Simulation summary

1. TaNbSn (I4mm, no. 107): r²SCAN+SOC formation enthalpy -0.12 eV atom⁻¹
2. AuCuGa2TeSe3 (Cm, no. 8): GGA-PBEsol formation enthalpy -0.31 eV atom⁻¹
3. Co2NiCu3Sn6 (R-3, no. 148): r²SCAN+rVV10 formation enthalpy -0.02 eV atom⁻¹
4. Pb3Mg2S5 (R-3m, no. 166): r²SCAN formation enthalpy -1.03 eV atom⁻¹
5. Cd2HgZnSe4 (R3m): HSE (remark: doubtful: it includes the strain energy of another functional's geometry) formation enthalpy -0.65 eV atom⁻¹
6. Ag2CuSnS4 (Fmm2): HSE formation enthalpy -0.25 eV atom⁻¹
7. ZrPtPd2 (Cmcm, no. 63): HSE (remark: doubtful: it includes the strain energy of another functional's geometry) formation enthalpy -1.08 eV atom⁻¹
8. Pd4Ag (R-3m): PET-OMat-S (machine-learned potential) formation enthalpy -0.02 eV atom⁻¹
9. PbCl2F (I4/mmm, no. 139): GGA-PBEsol formation enthalpy -1.22 eV atom⁻¹
10. HfNbRuZn (I4/mmm, no. 139): GGA-PBEsol formation enthalpy -0.23 eV atom⁻¹
11. Cd7SeTe6 (R3m, no. 160): r²SCAN formation enthalpy -0.59 eV atom⁻¹
12. NbMo4Pt2Rh (P-4m2, no. 115): r²SCAN formation enthalpy -0.24 eV atom⁻¹
13. ZrTa2Nb3 (P4/mmm): SevenNet-0 (machine-learned potential) formation enthalpy 0.05 eV atom⁻¹
14. CaPbC4N4S4 (C2): r²SCAN formation enthalpy -0.28 eV atom⁻¹
15. In2Ga2Se3Te (Cm): r²SCAN (remark: doubtful: it includes the strain energy of another functional's geometry) formation enthalpy -0.61 eV atom⁻¹
16. TiPtAg (P4/nmm, no. 129): HSE formation enthalpy -0.60 eV atom⁻¹
17. ordered BeTe0.75Se0.25 (Amm2, no. 38): GGA-PBEsol formation enthalpy -0.37 eV atom⁻¹
18. InAl3N2As2 (P3m1, no. 156): PET-OMAD-S (machine-learned potential) formation enthalpy -0.31 eV atom⁻¹
19. Mg4Nb2PdAu5 (I4/mmm, no. 139): GGA-PBEsol formation enthalpy -0.44 eV atom⁻¹
20. CuNi2Al3 (P4/mmm, no. 123): MS-PBEl formation enthalpy -0.57 eV atom⁻¹
21. CsKGeCl6 (F-43m, no. 216): PET-OMat-S (machine-learned potential) formation enthalpy -1.57 eV atom⁻¹
22. LaPt2CuSi2 (P-3m1, no. 164): r²SCAN formation enthalpy -0.89 eV atom⁻¹
23. Zr2CoNi (P21/m): optB88-vdW (remark: doubtful: it includes the strain energy of another functional's geometry) formation enthalpy -0.47 eV atom⁻¹
24. In4NAs2Sb (I-4, no. 82): SevenNet-l3i5+D3(BJ) (machine-learned potential) formation enthalpy 0.01 eV atom⁻¹
25. MgCuSe2 (Cm, no. 8): PET-OMat-S (machine-learned potential) formation enthalpy -0.61 eV atom⁻¹
26. MgZnSnO4 (Imma): DFT-LDA (remark: doubtful: it includes the strain energy of another functional's geometry) formation enthalpy -2.28 eV atom⁻¹
27. Cs2POF5 (I4mm, no. 107): r²SCAN (remark: doubtful: two programs disagree under PBEsol) formation enthalpy -2.86 eV atom⁻¹
28. KAuS2 (P4/mbm, no. 127): GGA-PBEsol formation enthalpy -0.61 eV atom⁻¹
29. BaSrCa2O4 (P4/mmm): GGA-PBEsol formation enthalpy -2.73 eV atom⁻¹
30. ordered Mg0.5Zn0.5Se (R3m, no. 160): DFT-LDA (remark: doubtful: it includes the strain energy of another functional's geometry) formation enthalpy -0.92 eV atom⁻¹
31. BaPtTlSn2 (Imm2): MACE-MPA-0 (machine-learned potential) formation enthalpy -0.56 eV atom⁻¹
32. Ti3Al5 (Cmmm): SevenNet-0 (machine-learned potential) formation enthalpy -0.47 eV atom⁻¹